LaCuS2 (P21/c), +1% uniaxial strain along [010]; GGA-PBE; computed min. direct gap 1.288 eV
SnSiO4 (I-4); SCAN; computed min. direct gap 3.876 eV
trigonal GST, +0.5% uniaxial strain along [1-100]; PBE0@PBE; computed min. direct gap 1.017 eV; vs measured: unstrained Ge2Sb2Te5 (hexagonal, P-3m1): optical gap = 0.5 eV
KAgTe (P4/nmm), +1% uniaxial strain along [100]; GGA-PBE; computed min. direct gap 0.822 eV
beta-gallium nitride; GGA-PBEsol; computed min. direct gap 1.484 eV; vs measured: band gap = 3.3 eV (zincblende, 0 K)
orthorhombic zinc germanium nitride (Pna2_1, #33); HSE06@PBE; computed min. direct gap 3.166 eV; vs measured: band gap = 3.3 eV (orthorhombic, direct)
TiAl2SrO6 (R32, #155), at 5 GPa; HSE; computed min. direct gap 3.176 eV
Cd3TeS2 (Cmc2_1, #36), +1.2% uniaxial strain along [100]; WC; computed min. direct gap 0.780 eV
Hg2Cd2Cl3I5 (Pmm2, #25), +1% biaxial strain in the (001) plane; HSE06@PBE; computed min. direct gap 2.093 eV
ordered ZnS0.8Se0.2 (I-4m2, #119); RPBE; computed min. direct gap 1.819 eV
Mg2CdZnO4 (Pm), +3.38% shear strain between [001] and [010]; AM05; computed min. direct gap 1.169 eV
SnCSi2O8 (C2), -0.75% biaxial strain in the (001) plane; PBEsol0; computed min. direct gap 5.435 eV
ordered In0.75Ga0.25Se (P3m1, #156); HSE06@PBE; computed min. direct gap 0.952 eV
calcite-type ScBO3 (R-3c), +2% biaxial strain in the (11-20) plane, other dimensions held; GGA-PBE; computed min. direct gap 3.943 eV
ordered Sn0.5Ge0.5Se (Cmc2_1, #36); vdW-DF-cx; computed min. direct gap 0.285 eV
Hf3TiSe8, sheet; rev-vdW-DF2; computed min. direct gap 0.189 eV